Task: estimate the DFT (PBEsol) result for D019 Fe3Ge (space group P63/mmc) (-2.4% biaxial strain in the (0001) plane).
Answer: mean biaxial stress (tension positive) -11.11 GPa

Q: What does r2SCAN meta-GGA give for AgPtAu$_6$ (space group I4/mmm) (+2.25% equibiaxial strain in (110), other strain components zero)?
A: The mean biaxial stress (tension positive) is 6.444 GPa.

Task: estimate the r2SCAN meta-GGA result for Hf5Zn3 (space group P4/mmm) (-3% biaxial strain in the (001) plane).
Answer: mean biaxial stress (tension positive) -3.000 GPa

Q: What does r2SCAN+D3(BJ) give for TlGaSeTe (space group P$\bar{6}$m2) (biaxially strained by -3% in the (0001) plane)?
A: The mean biaxial stress (tension positive) is -1.748 GPa.

Q: What does DFT (PBEsol) give for Pd5PbAs (space group P4/mmm) (-0.8% biaxial strain in the (001) plane)?
A: The mean biaxial stress (tension positive) is -1.797 GPa.

Task: estimate the DFT (PBEsol) result for Ba$_3$IrO$_6$ (space group C2/m) (biaxially strained by -2.4% in the (010) plane).
Answer: mean biaxial stress (tension positive) -4.196 GPa

Q: What does rev-vdW-DF2 give for HfTi2Te6 (space group P-31m) (-2.4% biaxial strain in the (0001) plane)?
A: The mean biaxial stress (tension positive) is -2.168 GPa.

Task: estimate the r2SCAN meta-GGA result for inverse Heusler Mn$_2$CoGe (space group F$\bar{4}$3m) (-2.25% equibiaxial strain in (001), other strain components zero) (remark: doubtful: the run may have ended in a false, metastable or unconverged electronic or spin state).
Answer: mean biaxial stress (tension positive) -5.517 GPa

Q: What does EAM (force field) give for Pt$_5$PdCo$_6$ (space group Immm) (biaxially strained by +2.4% in the (001) plane)?
A: The mean biaxial stress (tension positive) is 4.383 GPa.

Q: What does DFT (PBEsol) give for K$_3$TeO$_3$F$_3$ (space group R3) (+3% equibiaxial strain in (0001), other strain components zero)?
A: The mean biaxial stress (tension positive) is 2.405 GPa.

Task: estimate the DFT (PBEsol) result for ordered Ba$_{0.75}$Sr$_{0.25}$CuO$_2$ (space group Cm) (biaxially strained by +1% in the (010) plane).
Answer: mean biaxial stress (tension positive) 1.720 GPa

Task: estimate the DFT (PBEsol) result for stannite Cu$_2$CdGeSe$_4$ (space group I$\bar{4}$2m) (biaxially strained by +2% in the (001) plane) (remark: doubtful).
Answer: mean biaxial stress (tension positive) 1.272 GPa

Q: What does DFT (PBEsol) give for Ba$_6$SnO$_8$ (space group Fm$\bar{3}$m) (biaxially strained by -3% in the (001) plane)?
A: The mean biaxial stress (tension positive) is -5.553 GPa.

Task: estimate the r2SCAN meta-GGA result for wurtzite InN (space group P63mc) (+2.25% biaxial strain in the (0001) plane, other dimensions held).
Answer: mean biaxial stress (tension positive) 6.745 GPa

Q: What does DFT (PBEsol) give for Y$_2$ZrIr$_3$ (space group P4/mmm) (biaxially strained by -2% in the (001) plane)?
A: The mean biaxial stress (tension positive) is -5.322 GPa.

Task: estimate the DFT (PBEsol) result for Pb$_5$CdSe$_3$Te$_3$ (space group P3m1) (biaxially strained by -4.5% in the (11$\bar{2}$0) plane).
Answer: mean biaxial stress (tension positive) -4.403 GPa

Task: estimate the HSE06 hybrid DFT result for MgSc$_2$Fe (space group P4/mmm) (biaxially strained by +2% in the (001) plane).
Answer: mean biaxial stress (tension positive) 3.028 GPa

Task: estimate the DFT (PBEsol) result for K$_3$SbO$_4$ (space group P$\bar{4}$3n) (-4.5% equibiaxial strain in (001), other strain components zero).
Answer: mean biaxial stress (tension positive) -4.783 GPa

Q: What does DFT (PBEsol) give for In2Al6AsPSb6 (space group Cm) (-4.5% biaxial strain in the (001) plane, other dimensions held)?
A: The mean biaxial stress (tension positive) is -7.110 GPa.

Task: estimate the HSE06 hybrid DFT result for BaRh$_3$Sn$_2$ (space group P6/mmm) (biaxially strained by -2% in the (11$\bar{2}$0) plane).
Answer: mean biaxial stress (tension positive) -5.377 GPa

Task: estimate the r2SCAN+rVV10+SOC result for beta-WO$_3$ (space group Pbcn) (biaxially strained by -3% in the (001) plane).
Answer: mean biaxial stress (tension positive) -3.776 GPa

Q: What does r2SCAN meta-GGA give for Nb$_5$Mn$_4$Ru (space group P4/mmm) (biaxially strained by +2% in the (001) plane)?
A: The mean biaxial stress (tension positive) is 8.875 GPa.

Q: What does DFT (PBEsol) give for FeZn6 (space group Fm-3m) (+2% biaxial strain in the (111) plane)?
A: The mean biaxial stress (tension positive) is 4.028 GPa.

Task: estimate the DFT (PBEsol) result for Cd5SSeTe3 (space group Cm) (+4.5% biaxial strain in the (001) plane, other dimensions held).
Answer: mean biaxial stress (tension positive) 3.679 GPa

Q: What does r2SCAN meta-GGA give for TaRuCoGa (space group F$\bar{4}$3m) (+2% equibiaxial strain in (111), other strain components zero)?
A: The mean biaxial stress (tension positive) is 9.624 GPa.

Q: What does DFT (PBEsol) give for Ca3Au2AgTl3 (space group P-62m) (+3% biaxial strain in the (0001) plane)?
A: The mean biaxial stress (tension positive) is 2.189 GPa.

Q: What does MACE-MPA-0+D3(BJ) (machine-learned potential) give for ZnAc$_2$O$_4$ (space group I4/mmm) (biaxially strained by -0.5% in the (001) plane)?
A: The mean biaxial stress (tension positive) is -1.282 GPa.

Task: estimate the DFT-LDA result for CoPt$_2$Cu$_3$ (space group Pmmm) (biaxially strained by +1.5% in the (001) plane).
Answer: mean biaxial stress (tension positive) 5.295 GPa

Task: estimate the r2SCAN meta-GGA result for zeta′-Au$_5$Sn (biaxially strained by -3% in the (0001) plane).
Answer: mean biaxial stress (tension positive) -5.637 GPa

Task: estimate the rev-vdW-DF2 result for CrSCl (space group Pmmn) (biaxially strained by -1% in the (001) plane).
Answer: mean biaxial stress (tension positive) -1.519 GPa

Q: What does DFT (PBEsol) give for rock-salt TbTe (biaxially strained by -2% in the (110) plane)?
A: The mean biaxial stress (tension positive) is -1.989 GPa.

Q: What does r2SCAN meta-GGA give for CoSn$_4$ (space group P4/nbm) (+1% equibiaxial strain in (001), other strain components zero)?
A: The mean biaxial stress (tension positive) is 1.811 GPa.